Relaxed structures from a DFT study of these cases:
- an O vacancy with added F near the interface of amorphous Hf0.5Zr0.5O2 on amorphous SiO2
- an O vacancy near the interface of amorphous Hf0.5Zr0.5O2 on amorphous SiO2

They can include metastable forms and reference structures, such as a clean host or a free molecule. Learned potentials proposed many of the starting structures, and made any amorphous part.

A periodic cell (FHf20O149Si35Zr20, charge -1), relaxed in r2SCAN:
225
Lattice="11 0 0 0 11 0 0 0 24.4819" pbc="T T T"
O 7.067 3.669 0.099
Si 8.045 2.355 0.203
Hf 8.051 7.343 0.169
Zr 3.286 10.711 0.282
O 0.781 8.614 0.472
O 1.222 3.277 0.564
O 7.078 1.212 0.9
Hf 4.335 7.559 0.973
O 9.353 2.779 1.097
Zr 10.629 4.658 1.168
O 1.553 0.22 1.324
O 6.258 7.979 1.284
Hf 10.793 10.205 1.275
O 8.72 5.739 1.353
O 9.068 8.678 1.457
Zr 7.33 10.079 1.533
O 3.972 0.828 1.9
O 3.42 9.227 1.932
O 9.141 0.154 2.022
Zr 2.249 2.118 2.098
O 4.205 3.28 2.447
O 0.594 5.946 2.364
O 3.399 6.68 2.522
Hf 5.69 1.9 2.694
O 7.42 2.918 2.934
O 5.872 10.796 2.931
O 0.296 1.688 3.046
Hf 7.832 4.911 3.046
O 0.259 9.09 3.005
Hf 9.329 1.915 3.148
O 9.808 4.155 3.228
O 1.796 3.664 3.43
Hf 1.674 7.62 3.359
O 7.633 9.212 3.383
O 5.886 5.403 3.459
Zr 3.855 4.931 3.639
Zr 9.407 8.282 3.597
Zr 3.706 10.449 3.571
O 2.603 1.064 3.986
O 8.263 6.618 4.08
O 8.288 0.616 4.427
Zr 0.33 5.05 4.429
O 10.964 7.132 4.613
O 2.748 8.791 4.586
O 5.438 1.699 4.655
O 2.201 6.011 4.694
Zr 6.712 10.189 4.902
Hf 1.167 2.067 5.038
O 10.031 2.421 5.226
O 7.569 4.389 5.265
O 4.71 10.223 5.261
O 3.918 3.9 5.379
Zr 6.558 6.281 5.442
O 6.164 8.244 5.401
O 9.297 9.005 5.514
O 0.341 0.226 5.629
O 4.536 6.309 5.666
O 1.285 3.933 5.882
O 10.103 5.308 6.119
Zr 9.296 0.356 6.173
Hf 4.195 8.389 6.242
Hf 4.51 2.204 6.368
Zr 8.905 3.661 6.536
O 2.483 1.661 6.645
Hf 2.801 5.216 6.677
Zr 9.888 7.284 6.66
O 7.379 10.627 6.778
O 7.845 6.641 7.021
Zr 1.059 10.124 7.129
O 8.454 1.822 7.25
O 0.679 8.127 7.274
O 2.994 9.833 7.261
O 4.957 0.6 7.568
O 6.018 2.89 7.614
O 3.177 7.059 7.571
O 10.008 10.321 7.816
O 3.482 3.715 7.984
O 5.158 8.721 7.982
O 0.058 2.983 8.123
O 1.276 5.497 8.091
Zr 6.849 0.933 8.315
O 8.801 4.285 8.46
O 5.647 5.737 8.485
Zr 1.874 2.264 8.581
O 1.166 0.326 8.745
O 9.813 6.741 8.697
Hf 7.732 6.025 9.009
Hf 1.683 7.354 9.046
Hf 4.036 10.429 9.002
Zr 10.749 4.639 9.235
Hf 5.194 3.873 9.276
Hf 4.831 7.417 9.453
O 3.459 1.384 9.591
O 3.131 8.702 9.648
O 6.055 10.434 9.655
O 8.467 1.01 9.755
Zr 10.27 10.625 9.822
O 6.903 7.581 9.936
O 0.399 8.805 9.921
O 3.301 6.184 10.111
O 5.996 2.118 10.156
O 6.943 4.465 10.211
O 1.431 3.522 10.368
O 0.766 6.11 10.588
Hf 7.999 2.778 10.713
F 9.026 5.818 10.737
O 9.012 9.221 10.734
O 9.873 3.477 10.874
O 4.033 3.775 11.027
Zr 10.229 7.516 11.097
Zr 7.037 9.391 11.094
O 0.011 0.821 11.158
O 5.053 8.368 11.389
O 3.913 10.683 11.402
Hf 4.219 1.752 11.502
Hf 2.486 5.072 11.537
Hf 0.319 2.568 11.93
Si 4.166 9.375 12.313
O 7.273 10.956 12.259
O 2.417 1.959 12.462
O 7.866 2.449 12.612
O 0.335 7.803 12.691
O 5.415 1.663 13.055
O 0.942 4.355 13.052
O 3.381 5.918 13.108
O 7.255 8.313 13.112
O 2.912 8.738 13.11
Si 6.964 1.227 13.197
Si 8.537 7.239 13.369
O 5.184 9.779 13.544
O 0.32 1.877 13.832
Si 1.862 1.465 13.944
O 2.046 10.903 14.139
O 7.774 6.019 14.219
Si 0.037 7.65 14.274
Si 6.134 8.683 14.264
O 9.596 4.184 14.352
Si 4.25 6.074 14.443
Si 0.183 4.593 14.507
O 5.31 7.321 14.478
Si 2.341 9.381 14.493
O 9.472 7.977 14.55
O 7.379 0.904 14.724
O 4.99 4.641 14.674
O 0.373 6.166 14.795
O 2.772 2.234 15.013
O 1.012 8.677 15.044
Si 8.369 4.867 15.184
O 6.964 9.38 15.476
O 3.419 9.324 15.704
O 7.178 3.906 15.776
O 3.421 6.34 15.836
O 0.662 3.879 15.883
Si 7.607 10.841 15.894
Si 5.569 3.969 16.031
O 4.931 2.51 16.383
O 9.162 10.906 16.383
Si 3.382 2.051 16.493
O 9.095 5.485 16.495
O 3.103 0.556 17.011
O 0.274 1.448 16.955
O 6.795 0.299 17.213
Si 0.859 2.971 17.194
Si 3.351 9.981 17.177
O 5.047 4.885 17.288
Si 4.174 6.263 17.274
O 2.46 2.958 17.477
O 5.288 7.415 17.525
Si 9.979 0.667 17.563
O 4.723 9.881 17.954
Si 8.89 5.736 18.061
O 2.333 9.132 18.105
O 7.574 6.569 18.315
O 9.125 1.816 18.361
O 3.08 6.532 18.441
Si 6.149 10.404 18.369
O 0.122 3.506 18.545
O 10.151 6.565 18.616
Si 6.403 7.551 18.691
O 6.995 9.061 18.701
O 10.363 10.584 18.711
O 8.671 4.352 18.864
Si 9.662 3.128 19.16
Si 2.565 7.91 19.159
O 5.983 0.295 19.684
O 1.173 7.604 19.844
Si 10.633 7.231 19.994
O 5.842 7.117 20.152
Si 9.897 10.209 20.22
O 3.587 8.373 20.347
O 9.839 8.602 20.352
O 8.44 10.8 20.58
O 9.681 2.903 20.78
Si 7.036 0.536 20.862
O 7.216 2.125 20.97
O 10.434 6.159 21.2
Si 4.697 7.556 21.211
O 10.954 10.881 21.254
Si 8.393 2.884 21.77
O 3.948 6.273 21.856
O 7.845 4.351 22.159
O 6.372 10.985 22.215
O 5.417 8.512 22.327
O 1.055 7.48 22.647
Si 0.451 0.291 22.729
O 1.01 1.832 22.726
O 5.229 4.211 22.805
Si 10.675 6.566 22.757
O 2.628 4.075 22.895
Si 3.897 5.122 23.017
O 1.748 10.234 23.052
O 8.61 2.07 23.171
Si 6.136 9.713 23.153
Si 6.711 4.627 23.297
O 9.443 7.432 23.285
Si 1.982 2.78 23.643
Si 1.627 8.617 23.607
O 6.761 6.165 23.7
O 10.845 5.33 23.793
O 7.506 9.306 23.924
O 10.433 10.955 23.907
O 3.202 8.543 23.986
O 3.09 1.766 24.261
O 3.939 5.877 24.44
O 5.242 10.215 24.422

A periodic cell (FHf20O149Si35Zr20, net moment 1 μB), relaxed in r2SCAN:
225
Lattice="11 0 0 0 11 0 0 0 24.4819" pbc="T T T"
O 7.066 3.671 0.111
Si 8.036 2.353 0.211
Hf 8.054 7.341 0.16
Zr 3.279 10.724 0.266
O 0.777 8.625 0.461
O 1.222 3.286 0.563
O 7.066 1.219 0.927
Hf 4.338 7.581 0.951
O 9.35 2.783 1.098
Zr 10.631 4.666 1.17
O 1.557 0.227 1.325
O 6.264 7.971 1.284
Hf 10.793 10.212 1.267
O 8.721 5.755 1.379
O 9.069 8.679 1.458
Zr 7.33 10.072 1.535
O 3.976 0.836 1.89
O 3.398 9.227 1.931
O 9.139 0.157 2.02
Zr 2.251 2.126 2.09
O 4.22 3.293 2.444
O 0.598 5.955 2.373
O 3.411 6.683 2.504
Hf 5.7 1.904 2.678
O 5.868 10.79 2.93
O 7.422 2.938 2.951
O 0.263 9.084 3.001
O 0.295 1.687 3.053
Hf 9.329 1.923 3.14
Hf 7.845 4.926 3.07
O 9.817 4.162 3.239
Hf 1.687 7.623 3.341
O 1.792 3.663 3.433
O 7.64 9.21 3.395
O 5.906 5.422 3.498
Zr 3.883 4.949 3.622
Zr 9.412 8.275 3.582
Zr 3.706 10.456 3.554
O 2.609 1.071 3.981
O 8.278 6.62 4.136
O 8.291 0.621 4.42
Zr 0.344 5.048 4.434
O 5.455 1.693 4.646
O 10.963 7.128 4.628
O 2.757 8.787 4.586
O 2.214 6.016 4.684
Zr 6.709 10.2 4.9
Hf 1.173 2.071 5.03
O 10.033 2.434 5.241
O 7.588 4.4 5.313
O 4.706 10.231 5.256
O 3.945 3.915 5.371
O 6.181 8.252 5.433
Zr 6.574 6.285 5.495
O 9.33 9.001 5.512
O 0.351 0.232 5.649
O 4.54 6.333 5.658
O 1.312 3.936 5.886
Zr 9.297 0.379 6.156
O 10.143 5.308 6.17
Hf 4.196 8.412 6.215
Hf 4.531 2.214 6.344
O 2.506 1.676 6.638
Zr 8.924 3.678 6.577
Hf 2.833 5.225 6.648
Zr 9.898 7.297 6.629
O 7.386 10.653 6.768
O 7.911 6.659 7.066
Zr 1.026 10.118 7.155
O 8.466 1.837 7.257
O 0.67 8.1 7.294
O 2.964 9.839 7.277
O 4.977 0.612 7.56
O 6.031 2.913 7.595
O 3.229 7.068 7.58
O 9.979 10.322 7.812
O 3.5 3.737 7.975
O 5.154 8.791 7.966
O 0.056 2.999 8.109
O 1.325 5.506 8.097
Zr 6.853 0.967 8.305
O 5.699 5.755 8.419
Zr 1.894 2.276 8.549
O 8.793 4.271 8.551
O 1.116 0.373 8.737
O 9.834 6.689 8.834
Hf 1.746 7.356 9.027
Hf 4.056 10.43 8.981
Hf 7.745 6.061 9.073
Zr 10.808 4.642 9.212
Hf 5.198 3.906 9.252
Hf 4.857 7.424 9.387
O 3.468 1.398 9.55
O 8.505 1.087 9.742
O 3.16 8.696 9.664
O 6.091 10.48 9.69
O 6.887 7.68 9.838
Zr 10.211 10.742 9.796
O 0.437 8.854 9.863
O 6.033 2.17 10.111
O 3.364 6.158 10.093
O 6.906 4.551 10.258
O 1.428 3.548 10.357
Hf 8.034 2.892 10.649
O 0.821 6.184 10.614
O 8.996 9.266 10.687
O 9.881 3.679 10.931
Zr 10.254 7.616 10.895
O 4.04 3.762 11.009
O 10.982 0.899 11.141
F 8.718 6.242 11.051
Zr 7.013 9.402 11.117
O 3.893 10.666 11.318
O 5.076 8.333 11.354
Hf 4.218 1.75 11.463
Hf 2.521 5.069 11.521
Hf 0.301 2.63 11.936
Si 4.119 9.339 12.208
O 7.362 10.914 12.336
O 2.419 1.948 12.427
O 7.905 2.461 12.527
O 10.725 7.741 12.774
O 5.455 1.646 12.971
O 2.842 8.706 12.982
O 0.981 4.343 13.077
O 3.377 5.868 13.13
Si 7.013 1.256 13.157
O 7.338 8.246 13.281
O 5.143 9.775 13.422
O 0.329 1.876 13.811
Si 1.862 1.436 13.902
O 2.01 10.863 14.062
O 7.944 5.794 14.246
Si 6.048 8.747 14.274
O 9.665 3.949 14.435
O 5.205 7.372 14.431
Si 10.891 7.581 14.361
Si 2.307 9.337 14.394
Si 0.22 4.503 14.537
Si 4.245 6.044 14.462
Si 8.02 7.371 14.556
O 7.382 1.078 14.725
O 5.08 4.66 14.693
O 0.271 6.096 14.793
O 0.99 8.602 14.92
O 2.768 2.188 14.986
O 9.445 7.962 14.998
Si 8.45 4.621 15.268
O 6.781 9.624 15.445
O 3.39 9.268 15.599
O 7.192 3.76 15.834
Si 7.546 0.014 15.904
O 0.759 3.88 15.927
O 3.424 6.261 15.863
Si 5.579 3.906 16.047
O 4.909 2.455 16.349
O 9.111 10.972 16.365
Si 3.364 1.985 16.47
O 9.149 5.304 16.558
O 3.055 0.478 16.935
O 0.255 1.45 16.959
Si 3.359 9.912 17.088
Si 0.88 2.946 17.234
O 6.798 0.42 17.275
O 5.069 4.816 17.311
Si 4.181 6.185 17.302
O 2.481 2.874 17.502
O 5.27 7.365 17.526
Si 9.949 0.687 17.566
O 4.763 9.872 17.805
O 2.385 9.034 18.032
Si 8.912 5.699 18.099
O 7.589 6.559 18.213
Si 6.146 10.408 18.337
O 9.118 1.845 18.372
O 3.089 6.443 18.47
O 0.138 3.495 18.577
O 10.161 6.57 18.609
Si 6.429 7.542 18.647
O 7.012 9.057 18.599
O 10.322 10.585 18.698
O 8.692 4.369 18.979
Si 2.597 7.856 19.139
Si 9.68 3.122 19.208
O 5.928 0.199 19.71
O 1.197 7.602 19.832
Si 10.657 7.23 19.99
O 5.916 7.135 20.135
Si 9.877 10.205 20.215
O 3.638 8.348 20.297
O 9.861 8.598 20.348
O 8.402 10.752 20.571
O 9.689 2.851 20.818
Si 7.004 0.498 20.86
O 7.209 2.087 20.942
O 10.45 6.157 21.194
Si 4.744 7.546 21.183
O 10.921 10.901 21.247
Si 8.371 2.842 21.772
O 3.99 6.26 21.819
O 7.831 4.313 22.153
O 6.356 10.99 22.239
O 5.43 8.503 22.321
O 1.059 7.484 22.64
Si 0.437 0.307 22.718
O 1.003 1.846 22.721
O 5.225 4.199 22.819
Si 10.679 6.57 22.752
O 2.624 4.091 22.89
Si 3.903 5.129 23.001
O 1.735 10.248 23.036
O 8.572 2.035 23.18
Si 6.133 9.705 23.16
Si 6.71 4.614 23.297
O 9.446 7.437 23.276
Si 1.977 2.794 23.634
Si 1.621 8.631 23.593
O 6.779 6.155 23.688
O 10.842 5.341 23.8
O 7.508 9.306 23.928
O 10.432 10.97 23.909
O 3.196 8.569 23.972
O 3.084 1.776 24.255
O 3.94 5.909 24.412
O 5.238 10.185 24.44

A periodic cell (FHf20O149Si35Zr20, net moment 1 μB), relaxed in r2SCAN:
225
Lattice="11 0 0 0 11 0 0 0 24.4819" pbc="T T T"
O 7.067 3.671 0.111
Si 8.041 2.355 0.21
Hf 8.055 7.344 0.163
Zr 3.285 10.715 0.272
O 0.787 8.617 0.474
O 1.222 3.28 0.565
O 7.072 1.216 0.918
Hf 4.343 7.569 0.958
O 9.353 2.782 1.1
Zr 10.635 4.66 1.17
O 1.559 0.221 1.333
O 6.266 7.98 1.286
Hf 10.796 10.207 1.272
O 8.725 5.747 1.364
O 9.071 8.679 1.458
Zr 7.331 10.073 1.531
O 3.978 0.831 1.894
O 3.412 9.225 1.93
O 9.143 0.156 2.022
Zr 2.254 2.121 2.089
O 4.218 3.286 2.439
O 0.597 5.954 2.373
O 3.408 6.682 2.51
Hf 5.7 1.9 2.676
O 7.424 2.929 2.944
O 5.872 10.79 2.927
Hf 7.841 4.918 3.047
O 0.262 9.085 3.008
O 0.298 1.69 3.053
Hf 9.331 1.919 3.14
O 9.814 4.16 3.237
Hf 1.683 7.621 3.345
O 1.798 3.667 3.427
O 7.642 9.213 3.392
O 5.9 5.416 3.473
Zr 3.872 4.941 3.615
Zr 9.412 8.277 3.589
Zr 3.706 10.453 3.557
O 2.612 1.071 3.985
O 8.273 6.616 4.106
O 8.291 0.62 4.424
Zr 0.34 5.049 4.43
O 5.454 1.691 4.644
O 10.964 7.127 4.627
O 2.755 8.786 4.585
O 2.212 6.013 4.686
Zr 6.71 10.199 4.894
Hf 1.17 2.07 5.028
O 10.029 2.429 5.237
O 7.573 4.394 5.29
O 4.709 10.226 5.253
O 3.939 3.91 5.366
O 6.18 8.252 5.42
Zr 6.572 6.285 5.458
O 9.321 8.996 5.52
O 0.345 0.231 5.639
O 4.544 6.324 5.655
O 1.305 3.932 5.881
Zr 9.297 0.376 6.161
O 10.129 5.303 6.153
Hf 4.201 8.402 6.215
Hf 4.522 2.21 6.339
O 2.498 1.668 6.639
Zr 8.91 3.674 6.551
Hf 2.829 5.218 6.646
Zr 9.896 7.288 6.641
O 7.384 10.646 6.77
O 7.887 6.645 7.045
Zr 1.039 10.118 7.136
O 8.466 1.834 7.261
O 0.68 8.109 7.28
O 2.976 9.835 7.257
O 4.964 0.611 7.552
O 6.027 2.903 7.596
O 3.222 7.058 7.576
O 9.993 10.325 7.816
O 3.497 3.726 7.976
O 5.152 8.767 7.969
O 0.064 2.978 8.117
O 1.312 5.498 8.079
Zr 6.845 0.962 8.292
O 8.803 4.279 8.511
O 5.677 5.745 8.453
Zr 1.895 2.267 8.556
O 1.15 0.339 8.744
O 9.833 6.71 8.783
Hf 7.742 6.04 9.04
Hf 1.73 7.345 9.015
Hf 4.032 10.434 8.973
Zr 10.794 4.636 9.202
Hf 5.2 3.889 9.258
Hf 4.842 7.424 9.405
O 3.47 1.395 9.573
O 3.142 8.703 9.649
O 6.062 10.472 9.65
O 8.49 1.037 9.748
Zr 10.232 10.707 9.802
O 6.89 7.641 9.872
O 0.422 8.823 9.872
O 6.022 2.146 10.13
O 3.335 6.176 10.103
O 6.93 4.508 10.237
O 1.434 3.544 10.357
O 0.797 6.145 10.582
Hf 8.023 2.833 10.676
O 9.018 9.239 10.734
O 9.871 3.618 10.906
F 8.819 6.097 10.941
O 4.044 3.774 11.015
Zr 10.283 7.593 10.954
O 10.991 0.887 11.135
Zr 7.012 9.412 11.052
O 5.065 8.368 11.366
O 3.903 10.684 11.372
Hf 4.221 1.757 11.485
Hf 2.516 5.074 11.528
Hf 0.309 2.624 11.925
Si 4.142 9.365 12.266
O 7.303 10.909 12.288
O 2.419 1.984 12.445
O 7.902 2.425 12.562
O 0.137 7.797 12.707
O 5.444 1.652 13.011
O 0.946 4.378 13.06
O 3.402 5.894 13.119
O 7.258 8.238 13.132
O 2.879 8.729 13.06
Si 6.993 1.219 13.171
O 5.164 9.768 13.501
Si 8.426 7.199 13.644
O 0.319 1.901 13.812
Si 1.858 1.475 13.921
O 2.032 10.905 14.084
Si 0.018 7.637 14.304
Si 6.091 8.693 14.256
O 9.591 4.169 14.357
O 7.719 5.948 14.38
Si 0.187 4.577 14.517
Si 4.261 6.045 14.463
O 5.296 7.321 14.485
Si 2.332 9.388 14.451
O 7.387 0.928 14.712
O 5.033 4.628 14.699
O 9.449 7.949 14.664
O 0.355 6.159 14.809
O 2.763 2.222 15.007
O 0.999 8.687 15.007
Si 8.382 4.752 15.281
O 6.955 9.4 15.433
O 3.41 9.316 15.657
O 7.178 3.808 15.84
O 3.421 6.298 15.848
O 0.665 3.873 15.89
Si 7.602 10.861 15.882
Si 5.561 3.922 16.064
O 4.904 2.47 16.393
O 9.155 10.905 16.373
Si 3.352 2.02 16.495
O 9.143 5.364 16.562
O 3.05 0.521 16.988
O 0.251 1.449 16.953
Si 3.343 9.953 17.146
O 6.795 0.3 17.203
Si 0.842 2.963 17.208
O 5.044 4.847 17.312
Si 4.16 6.219 17.296
O 2.443 2.933 17.484
O 5.254 7.39 17.541
Si 9.96 0.667 17.568
O 4.728 9.882 17.895
Si 8.888 5.71 18.11
O 2.348 9.074 18.067
O 7.558 6.552 18.238
O 9.105 1.821 18.359
Si 6.146 10.394 18.352
O 3.058 6.476 18.453
O 0.1 3.506 18.551
O 10.134 6.573 18.635
Si 6.401 7.532 18.678
O 6.989 9.044 18.668
O 10.343 10.584 18.713
O 8.657 4.355 18.952
Si 9.651 3.115 19.188
Si 2.571 7.877 19.151
O 5.972 0.271 19.674
O 1.175 7.61 19.846
Si 10.637 7.235 20.009
O 5.877 7.101 20.152
Si 9.886 10.21 20.227
O 3.615 8.349 20.315
O 9.841 8.603 20.366
O 8.423 10.786 20.581
O 9.683 2.859 20.8
Si 7.019 0.524 20.858
O 7.205 2.112 20.967
O 10.441 6.156 21.208
Si 4.717 7.541 21.2
O 10.943 10.89 21.255
Si 8.383 2.86 21.778
O 3.961 6.262 21.843
O 7.849 4.332 22.167
O 6.352 10.979 22.212
O 5.422 8.499 22.325
O 1.062 7.48 22.648
Si 0.447 0.298 22.727
O 1.008 1.838 22.726
O 5.232 4.204 22.812
Si 10.683 6.567 22.762
O 2.628 4.08 22.897
Si 3.903 5.121 23.014
O 1.745 10.24 23.05
O 8.591 2.048 23.181
Si 6.133 9.706 23.151
Si 6.714 4.621 23.301
O 9.453 7.437 23.288
Si 1.98 2.786 23.64
Si 1.628 8.622 23.604
O 6.771 6.16 23.698
O 10.85 5.334 23.803
O 7.508 9.307 23.921
O 10.436 10.961 23.912
O 3.204 8.554 23.979
O 3.085 1.77 24.265
O 3.945 5.888 24.431
O 5.242 10.2 24.428

A periodic cell (FHf20O149Si35Zr20, charge +1), relaxed in r2SCAN:
225
Lattice="11 0 0 0 11 0 0 0 24.4819" pbc="T T T"
O 7.068 3.739 0.097
Hf 8.033 7.376 0.13
Si 8.009 2.41 0.213
Zr 3.292 10.773 0.26
O 0.774 8.706 0.469
O 1.22 3.308 0.565
Hf 4.327 7.604 0.935
O 7.038 1.295 0.956
O 9.324 2.831 1.107
Zr 10.639 4.676 1.171
O 6.245 7.996 1.231
O 1.585 0.284 1.304
Hf 10.798 10.318 1.262
O 9.067 8.769 1.364
O 8.709 5.91 1.52
Zr 7.287 10.122 1.478
O 3.992 0.883 1.904
O 9.092 0.188 1.996
O 3.372 9.251 1.952
Zr 2.256 2.152 2.09
O 0.652 5.954 2.326
O 4.234 3.36 2.51
O 3.444 6.707 2.516
Hf 5.7 1.955 2.732
O 0.253 1.642 3.019
O 7.409 3.029 3.006
O 0.242 9.134 2.956
O 5.861 10.811 2.953
Hf 9.291 1.939 3.117
O 9.831 4.18 3.249
Hf 7.894 5.006 3.203
Hf 1.696 7.687 3.284
O 7.562 9.132 3.286
O 1.72 3.624 3.449
Zr 9.369 8.274 3.381
Zr 3.729 10.482 3.557
Zr 3.951 5.033 3.684
O 5.963 5.486 3.651
O 2.586 1.062 3.978
O 8.363 6.663 4.348
O 8.216 0.632 4.373
Zr 0.387 5.061 4.384
O 10.961 7.177 4.479
O 2.738 8.798 4.595
O 5.383 1.706 4.677
O 2.208 6.036 4.678
Zr 6.728 10.109 4.867
Hf 1.143 2.049 5.006
O 10.015 2.382 5.22
O 9.258 9.125 5.301
O 4.724 10.181 5.269
O 3.893 3.9 5.397
O 7.646 4.425 5.454
O 6.187 8.18 5.497
O 0.312 0.213 5.641
O 4.491 6.311 5.642
Zr 6.541 6.217 5.702
O 1.271 3.914 5.888
Zr 9.232 0.396 6.1
O 10.187 5.363 6.097
Hf 4.175 8.382 6.205
Zr 9.829 7.381 6.27
Hf 4.47 2.201 6.381
Zr 9.077 3.668 6.612
Hf 2.773 5.18 6.643
O 2.442 1.638 6.658
O 7.327 10.678 6.735
O 8.066 6.784 7.132
O 8.415 1.86 7.233
O 0.483 8.073 7.239
Zr 0.918 10.132 7.171
O 2.843 9.701 7.411
O 3.196 7.024 7.534
O 4.898 0.566 7.593
O 5.925 2.905 7.647
O 9.877 10.306 7.773
O 3.435 3.713 8.01
O 5.131 8.736 7.978
O 0.029 3.047 8.13
O 1.251 5.539 8.11
O 5.809 5.765 8.19
Zr 6.786 1.002 8.275
Zr 1.857 2.257 8.563
O 8.819 4.275 8.552
O 0.952 0.426 8.707
Hf 1.723 7.424 8.852
Hf 7.761 6.016 8.999
Hf 4.044 10.346 9.021
Hf 5.111 4.008 9.32
Zr 10.834 4.643 9.342
Hf 4.927 7.368 9.428
O 3.358 1.279 9.584
O 9.699 6.474 9.577
O 8.441 1.121 9.733
O 3.217 8.504 9.745
O 0.478 8.932 9.743
O 6.094 10.453 9.671
Zr 10.122 10.82 9.759
O 6.963 7.572 9.944
O 3.803 5.795 10.019
O 5.971 2.209 10.13
O 6.889 4.621 10.287
O 1.403 3.572 10.399
O 1.123 6.317 10.589
Hf 7.962 2.899 10.682
O 9.078 9.266 10.763
O 9.825 3.699 11.011
Zr 10.5 7.752 10.979
O 10.911 0.93 11.133
O 4.002 3.641 11.1
Zr 7.048 9.393 11.077
O 3.897 10.575 11.338
O 5.132 8.308 11.393
Hf 4.186 1.667 11.479
Hf 2.611 5.074 11.533
Hf 0.283 2.631 11.982
F 8.959 6.572 12.3
Si 4.169 9.29 12.275
O 7.36 10.889 12.297
O 2.375 1.882 12.439
O 7.834 2.439 12.551
O 0.266 7.846 12.765
O 5.416 1.552 12.996
O 1 4.358 13.084
O 3.477 5.892 13.115
O 2.916 8.684 13.098
Si 6.98 1.195 13.168
O 7.285 8.198 13.172
O 5.203 9.746 13.481
Si 8.356 7.113 13.716
O 0.305 1.888 13.846
Si 1.837 1.415 13.934
O 1.961 10.841 14.095
Si 0.085 7.594 14.339
Si 6.11 8.692 14.282
O 9.62 4.158 14.371
Si 0.228 4.541 14.543
O 7.698 5.873 14.451
Si 4.308 6.026 14.486
O 5.33 7.314 14.515
Si 2.345 9.348 14.482
O 9.482 7.837 14.583
O 7.385 0.931 14.709
O 5.082 4.611 14.716
O 0.409 6.118 14.833
O 2.769 2.157 15.001
O 1.038 8.63 15.095
Si 8.411 4.687 15.335
O 6.985 9.404 15.439
O 3.459 9.32 15.65
O 7.206 3.747 15.886
O 0.685 3.837 15.915
O 3.451 6.271 15.856
Si 7.617 10.876 15.888
Si 5.585 3.888 16.087
O 4.916 2.438 16.38
O 9.171 10.921 16.364
Si 3.365 1.988 16.493
O 9.178 5.323 16.595
O 3.064 0.498 17.008
O 0.279 1.425 16.981
O 6.807 0.303 17.209
Si 0.871 2.936 17.239
Si 3.368 9.933 17.151
O 5.06 4.813 17.329
Si 4.181 6.189 17.313
O 2.475 2.914 17.485
Si 9.971 0.66 17.579
O 5.276 7.36 17.552
O 4.755 9.851 17.89
O 2.361 9.045 18.044
Si 8.914 5.696 18.139
O 7.576 6.529 18.246
Si 6.166 10.379 18.349
O 9.125 1.821 18.369
O 3.072 6.454 18.461
O 0.135 3.484 18.582
O 10.152 6.581 18.645
O 7.022 9.033 18.649
Si 6.427 7.522 18.683
O 10.32 10.561 18.716
O 8.695 4.35 18.992
Si 2.586 7.864 19.143
Si 9.681 3.101 19.214
O 5.976 0.251 19.671
O 1.197 7.608 19.856
Si 10.658 7.241 20.02
O 5.908 7.122 20.168
Si 9.88 10.209 20.24
O 3.636 8.364 20.288
O 9.865 8.605 20.394
O 8.412 10.766 20.611
O 9.7 2.835 20.825
Si 7.013 0.526 20.856
O 7.213 2.113 20.945
O 10.463 6.162 21.22
Si 4.725 7.564 21.189
O 10.939 10.924 21.244
Si 8.379 2.859 21.773
O 3.957 6.292 21.828
O 7.845 4.337 22.134
O 6.314 0.019 22.213
O 5.396 8.531 22.329
Si 0.453 0.351 22.705
O 1.025 1.885 22.706
O 1.065 7.504 22.676
O 5.225 4.232 22.794
Si 10.679 6.6 22.767
O 2.618 4.13 22.898
Si 3.902 5.156 22.997
O 1.747 10.291 23.033
Si 6.113 9.737 23.14
O 8.553 2.063 23.193
Si 6.713 4.648 23.261
O 9.449 7.475 23.276
Si 1.986 2.827 23.632
O 6.791 6.191 23.638
Si 1.616 8.68 23.602
O 10.803 5.367 23.822
O 10.445 0.043 23.901
O 7.496 9.341 23.892
O 3.194 8.617 23.983
O 3.102 1.822 24.259
O 3.953 5.93 24.413
O 5.26 10.234 24.453
